Calculated properties

At the r²SCAN level, Ag1 F6 In1 Zn1 [P-31c, no. 163] shows an energy separation ΔE to the next valence band of 0.00 eV.
At the r2SCAN+rVV10 level, C5H6N2OSe [P21/c, no. 14] shows an energy separation ΔE to the next valence band of 0.12 eV.
According to r²SCAN, Pb2MgWO6 [Fm-3m] has an energy separation ΔE to the next valence band of 0.12 eV.
At the r2SCAN+rVV10 level, C16H15N [P21, no. 4] shows an energy separation ΔE to the next valence band of 0.00 eV.
At the r²SCAN level, Cl1 O5 P1 Rb6 [F-43m, no. 216] shows an energy separation ΔE to the next valence band of 0.00 eV.
At the r²SCAN level, Cs1 I1 O4 [Pnma, no. 62] shows an energy separation ΔE to the next valence band of 0.00 eV.
At the r²SCAN level, Cd2(SO4)(OH)2 [P21/c] shows an energy separation ΔE to the next valence band of 0.00 eV.
At the r²SCAN level, Cs2SrNb2O7 [C2/m] shows an energy separation ΔE to the next valence band of 0.00 eV.
According to r2SCAN+rVV10, Hf1 La3 S8 Tl3 [R-3m, no. 166] has an energy separation ΔE to the next valence band of 0.29 eV.
According to r²SCAN, Li2 O6 Pb1 Te1 [Pnn2, no. 34] has an energy separation ΔE to the next valence band of 0.02 eV.
At the r2SCAN+rVV10 level, Ac1 Br6 In2 Rb1 [R3, no. 146] shows an energy separation ΔE to the next valence band of 0.23 eV.
At the r2SCAN+rVV10 level, Rb2K2ZnAs2 [R-3m] shows an energy separation ΔE to the next valence band of 0.18 eV.
According to r²SCAN, H3 O8 Ti1 Y3 [P21/m, no. 11] has an energy separation ΔE to the next valence band of 0.03 eV.
According to r²SCAN, KSr3BiO6 [R-3c] has an energy separation ΔE to the next valence band of 0.00 eV.
At the r2SCAN+rVV10 level, Ca1 K1 S4 Ta1 [P21/m, no. 11] shows an energy separation ΔE to the next valence band of 0.03 eV.
At the r²SCAN level, Ag1 Ca1 F6 Ga1 [P-31c, no. 163] shows an energy separation ΔE to the next valence band of 0.00 eV.
At the r2SCAN+rVV10 level, Hg1 K1 S3 Y1 [Cmcm, no. 63] shows an energy separation ΔE to the next valence band of 0.00 eV.
At the r2SCAN+rVV10 level, Cl6 In1 K2 Na1 [P21/c, no. 14] shows an energy separation ΔE to the next valence band of 0.00 eV.
At the r2SCAN+rVV10 level, Cs1 O2 P1 S1 [P-1, no. 2] shows an energy separation ΔE to the next valence band of 0.00 eV.
At the r²SCAN level, H4 K1 Na1 Zn1 [P21/m, no. 11] shows an energy separation ΔE to the next valence band of 0.00 eV.
At the r²SCAN level, Cd1 S4 Tm2 [Fd-3m, no. 227] shows an energy separation ΔE to the next valence band of 0.00 eV.
At the r2SCAN+rVV10 level, C9H8AgN5O3S2 [P21, no. 4] shows an energy separation ΔE to the next valence band of 0.01 eV.
According to r2SCAN+rVV10, K1 Nb1 S3 [P21/m, no. 11] has an energy separation ΔE to the next valence band of 0.25 eV.
According to r2SCAN+rVV10, Sr2ZnTe3 [Pnma] has an energy separation ΔE to the next valence band of 0.00 eV.
At the r2SCAN+rVV10 level, Sb1 Se3 Y1 [R-3, no. 148] shows an energy separation ΔE to the next valence band of 0.82 eV.
At the r2SCAN+rVV10 level, Ho2 Pm1 Se6 Tl3 [C2/m, no. 12] shows an energy separation ΔE to the next valence band of 1.01 eV.
According to r²SCAN, Cs1 Na1 O3 Sn1 [Cmcm, no. 63] has an energy separation ΔE to the next valence band of 0.00 eV.
At the r²SCAN level, Al8 As7 Sb1 [F-43m, no. 216] shows an energy separation ΔE to the next valence band of 0.00 eV.
At the r²SCAN level, half-Heusler TiIrSb shows an energy separation ΔE to the next valence band of 0.00 eV.
According to r²SCAN, Ba1 Nb4 O12 Sr1 [P4/mmm, no. 123] has an energy separation ΔE to the next valence band of 0.00 eV.
At the r²SCAN level, F1 La2 N1 Te1 [I-4m2, no. 119] shows an energy separation ΔE to the next valence band of 0.00 eV.
According to r2SCAN+rVV10, Br6 In1 Pb1 Tm1 [P-31c, no. 163] has an energy separation ΔE to the next valence band of 0.00 eV.